Calculated properties

1. tetragonal ordered HgSe0.8Te0.2 (I-4m2, tetragonal): PBEsol+D3 (remark: without LO-TO splitting) highest Γ-point phonon frequency 187 cm⁻¹
2. tetragonal RuCoSi2 (P4/mmm, tetragonal): SevenNet-0 (machine-learned potential) (remark: without LO-TO splitting) highest Γ-point phonon frequency 369 cm⁻¹
3. ScHf2C3 (P-3m1): SevenNet-0 (machine-learned potential) (remark: without LO-TO splitting) highest Γ-point phonon frequency 705 cm⁻¹
4. rhombohedral InGaNSb (R3m, rhombohedral): PET-MAD-S 1.6 (machine-learned potential) (remark: without LO-TO splitting) highest Γ-point phonon frequency 559 cm⁻¹